First-principles data

GeBiSb3Te7 [P3m1], under biaxial strain of +3% in the (0001) plane | rev-vdW-DF2 | mean atomic volume 33 Å^3/atom
TaHfC2 [P4/mmm], at 5 GPa | DFT (PBEsol) | a-axis length 3.181 Å | lattice parameter c 4.477 Å | theoretical density 14.05 g/cm³ | mean nearest-neighbour distance 2.239 Å | average Hf-site bond length (6 nearest neighbors) 2.246 Å [experiment: Ta0.5Hf0.5C (alloy, rock salt, Fm-3m) at ambient pressure: density = 13.6 g/cm³ (X-ray diffraction)]
ordered Si0.5Sn0.5 [Pm-3m] | GFN1-xTB (tight binding) | energy relative to the R3m phase -210.2 meV atom⁻¹
ordered Ca0.5Sr0.5SnSe3 [Imm2] | DFT (PBEsol) | near-Fermi-level density of states (DOS, window half-width ≈ 0.2 eV) 0.140 states/eV per atom
aluminium tantalate (AlTaO4) [I-4m2], fixed ScTaO4 cell | HSE06 hybrid DFT | theoretical direct band gap 3.880 eV
cubic lead hafnate, 4 GPa, initial space group Pm-3m | DFT (PBEsol) | a-axis length 4.078 Å | theoretical density 10.62 g/cm³ | mean nearest-neighbour distance 2.208 Å | shortest interatomic distance involving Pb 2.884 Å
NaLaZr2O6 [P4/mmm] | LAK | mean atomic volume 14 Å^3/atom
Fe2Ni [I4/mmm], started as Fmmm | MACE-MPA-0 (machine-learned potential) | energy relative to the I4/mmm phase 0.00 meV atom⁻¹
CoFe [Pm-3m], -1% uniaxial strain parallel to [111] | rSCAN | net magnetic moment μ 2.4 Bohr magnetons per atom [experiment: unstrained CoFe (Pm-3m): saturation moment per atom = 2.5 μB (0 K)]
HfGeO4 [Cmmm], +3% biaxial strain in the (001) plane | DFT-LDA | a-axis length 6.648 Å | lattice constant b 6.773 Å | lattice parameter c 2.971 Å | theoretical density 7.822 g/cm³ | mean nearest-neighbour distance 1.954 Å | shortest center-to-vertex distance in the O coordination polyhedron 1.937 Å
AgInSnO4 [Pmc21] | MACE-MPA-0 (machine-learned potential) | K0 98 GPa
MoReSe4 [P-6m2] | vdW-DF-cx | net magnetic moment μ 0.1 Bohr magnetons per atom
SnBrI, two-dimensional (2D) nanosheet | DFT (PBEsol) (remark: doubtful) | E_vac − E_VBM 6.0 eV
ordered AlP0.25As0.25Sb0.5 [P3m1] | DFT (PBEsol) (remark: without LO-TO splitting) | highest phonon wavenumber at q = 0 (without LO–TO splitting) 420 cm-1
Ca2In2O5 [Ima2] | MACE-MPA-0+D3(BJ) (machine-learned potential) | mean atomic volume 14 Å^3/atom
Fe7Co3Pd3Ni [P4mm], under biaxial strain of +3.6% in the (001) plane | MACE-MPA-0 (machine-learned potential) | mean atomic volume 13 Å^3/atom